a monoclinic NbPd6Pt2(100) slab (No. 12) (d_slab = 11.1 Å) was studied in PET-OMat-S (machine-learned potential), where its surface energy σ equals 1.59 J m⁻².